Calculated properties

crystal; case; theory; remark; stable charge with the Fermi level at the VBM of orthorhombic HfO2 [e]; stable charge with the Fermi level at the CBM of orthorhombic HfO2 [e]
O vacancy with 2 F atoms added near the interface between orthorhombic HfO2(100) and amorphous SiO2; offset 0.3 Å from interface no. 1 toward the interior of the orthorhombic HfO2; TASK; "one site in one model; shallow levels aren't counted"; 2; 0.00